Calculated properties

* zinc orthovanadate (Zn₃V₂O₈) (R3̄m, No. 166): DFT (PBEsol) low-frequency dielectric constant 12.8